Simulation summary

## InBaRbAs₂ in C2/m, no. 12
the Wannier-Mott model (on r²SCAN's masses and permittivity) results
Wannier-Mott exciton radius: 8.1 angstrom
exciton binding energy in the hydrogenic Wannier model: 0.121 eV